3C-SiC in F-43m, interstitial Mn, charge +2, 5 unpaired electrons, no free-carrier scattering by HSE06 (partly with r2SCAN force constants) + T-matrix and Boltzmann transport (remark: the same calculation in r2SCAN missed its lab check on dopants that give free carriers; the defect's scattering is probably a little low; leaves out scattering by the defect's spin or reorientation; may not be converged in the phonon mesh) => lattice thermal conductivity (LTC) with 1 × 10^17 defects/cm^3 at T = 300 K 539 W/m-K, phonon heat conductivity for 1 × 10¹⁸ defects per cubic centimetre at 300 K 524 W/m-K, kL (300 K, defect conc. 1e19 cm⁻³) 425 W/m-K, κph (T = 300 K, N_def = 1 × 10²⁰ cm⁻³) 227 W/m-K